Simulation summary

rVV10 predicts that Ti2Sn3S7Se3 (space group P3m1) has a lowest optical phonon at the zone centre (negative if imaginary) of 15.08 cm⁻¹.